Formula  Symmetry  Theory  Result
Ca3In3Pt2  P-62m  r²SCAN  resistivity times mean free path along worst axis 20.8 ×10⁻¹⁶ Ω m²
FeHfIrSc  F-43m  r²SCAN  wavelength (dip in reflectance) 660 nm; reflectance (dip in reflectance) 46 %
Gd3Ru  Pnma  r²SCAN  site moments (Ru) -0.37 μB
La2RuSn4  Amm2  r²SCAN  mean Bader basin volume (La) 24.3 Å³; mean Bader basin volume (Ru) 22.9 Å³; mean Bader basin volume (Sn) 29.5 Å³
BiCuOS (bismuth copper oxysulfide)  C222_1  r²SCAN  bulk over shear modulus 4.21; longitudinal sound speed 3.33 km/s; transverse sound speed 1.42 km/s; mean sound speed 1.60 km/s; Debye temperature 178 K; minimum lattice thermal conductivity 0.48 W/(m K)
HfRuSi  P-62m  r²SCAN  resistivity times mean free path along worst axis 45.8 ×10⁻¹⁶ Ω m²
PdIBr  P21/c  r2SCAN+rVV10  mean Bader basin volume (Pd) 18.4 Å³; mean Bader basin volume (I) 36.1 Å³; mean Bader basin volume (Br) 31.7 Å³
MgNb3Ru4  I4/mmm  r²SCAN  nearest neighbours (Nb–Ru) 2.69 Å; nearest neighbours (Mg–Ru) 2.72 Å
AlCu5Ge  P4/mmm  r²SCAN  formation energy -0.01 eV/atom
NiRuTaZn  F-43m  r²SCAN  volume 13.8 Å³/atom
Sr5Cr3F19  P1  r2SCAN+U  elastic constant (C45) -2.6 GPa; elastic constant (C46) 1.3 GPa; elastic constant (C56) 3.0 GPa
As3La2Ni4Pt  P-4m2  r²SCAN  unscreened plasma energy of free electrons 3.26 eV; least unscreened plasma energy over polarisations 2.14 eV; lowest plasmon 14.28 eV; plasmonic quality −ε1/ε2 at 633 nm 0.06; sunlight absorbed by an opaque piece 47 %; daylight through a 10 nm film 32 %
KAsSeS  Cc  r2SCAN+rVV10  electron density of states mass 2.3 m_e; effective density of conduction states at 300 K 8.8e+19 per cm³; distance to the next conduction band 0.83 eV; hole mass 1.8 m_e; hole density of states mass 3.1 m_e; effective density of valence states at 300 K 1.4e+20 per cm³
C15H17IO3  P-1  r2SCAN+rVV10  electron density of states mass 6.6 m_e; effective density of conduction states at 300 K 4.2e+20 per cm³; distance to the next conduction band 0.06 eV; hole mass 8.3 m_e; hole density of states mass 6.5 m_e; effective density of valence states at 300 K 4.1e+20 per cm³
Cm4O3Br4  Pmm2  r2SCAN+rVV10  electrons outside the atoms per formula unit 0.11
LaRb3S6U2  C2/m  r2SCAN+rVV10  mean Bader basin volume (Rb) 28.0 Å³; mean Bader basin volume (La) 21.7 Å³; mean Bader basin volume (U) 22.0 Å³; mean Bader basin volume (S) 33.5 Å³